Calculated properties

Within vdW-DF2, ZrPI (P3m1) is found to have a lowest optical phonon at the zone centre (negative if imaginary) of 72.04 cm⁻¹.
wurtzite BeO (P63mc) (-3% uniaxial strain along [0001]) was studied in Tersoff (force field), where its energy relative to the unstrained cell equals 10.43 meV/atom and its uniaxial stress, positive in tension equals -15.13 GPa.
Cd₄SSeTe₂ (P3m1) ((0001) biaxial strain, ε = +0.75%) was studied in r²SCAN, where its energy relative to the unstrained cell equals 0.616 meV/atom and its mean in-plane stress, positive in tension equals 0.561 GPa.
Within r²SCAN, SiPb (P6₃mc) (pressurized to 2 GPa) is found to have a volume of 28.7 Å³/atom.
TiAl3-type VPd₃ ((001) biaxial strain, ε = +1.2%) was studied in revPBE, where its density of states within about 0.2 eV of the Fermi level equals 0.809 states/eV per atom, its mean Fermi velocity equals 2.996 10⁵ m/s, its spin polarisation near the Fermi level equals 44.05 % and its largest spin moment on one atom equals 0.877 μB.
Within MACE-MPA-0 (machine-learned potential), TaRuC₂ (P6̄) is found to have a lowest optical phonon at the zone centre (negative if imaginary) of -71.58 cm⁻¹.
Within PBEsol, Ga₄InN₅ (Immm) is found to have a calculated band gap of 0.34 eV. In the lab, In0.20Ga0.80N (alloy, P63mc) shows a band gap of 2.4 eV (film, 298 K, n-type, corrected for Fermi energy using interpolated electron mass, resonant Raman scattering).
Within r²SCAN, NbW3S4Se4 (Pm) (remark: doubtful: it includes the strain energy of another functional's geometry) is found to have an energy of formation of -0.80 eV/atom.
BaSrHfGeO6 (F-43m) was studied in PBEsol (remark: doubtful), where its mean electron mass equals 0.45 m_e.
Within PW91, HfSnO₄ (P4̄m2) is found to have a calculated smallest direct gap of 1.756 eV.
Within r²SCAN, Pt₃NiGeSi₃ (Pm) (pressurized to 16 GPa) is found to have a density of states within about 0.2 eV of the Fermi level of 0.234 states/eV per atom.
ZrSi₇C₄Ge₄ (P3m1) was studied in rev-vdW-DF2, where its calculated band gap equals 0.00 eV.
Within PBE, Rh (P63/mmc) is found to have a lattice constant a of 2.709 Å, a lattice constant c of 8.847 Å, a density of 12.15 g/cm³ and a mean distance to the nearest neighbour of 2.709 Å. In the lab, Rh (fcc, Fm-3m) shows a density of 12.4 g/cm³ (298 K).
Mn2NBr (P3m1) (on the lattice of Co2NBr) was studied in AM05, where its density of states within about 0.2 eV of the Fermi level equals 0.747 states/eV per atom, its spin polarisation near the Fermi level equals 67.80 % and its largest spin moment on one atom equals 2.817 μB.
Within r²SCAN, In₄AlNP₄ (R3m) is found to have a density of 4.592 g/cm³, a mean distance to the nearest neighbour of 2.402 Å, a lattice constant a of 3.983 Å, a lattice constant c of 49.29 Å and a mean distance from the In site to its first shell of neighbours of 2.479 Å.
Within PBEsol, Ru5Cu3 (Im-3m) (at 6 GPa) is found to have a density of states within about 0.2 eV of the Fermi level of 1.476 states/eV per atom, a spin polarisation near the Fermi level of 48.10 % and a largest spin moment on one atom of 1.134 μB.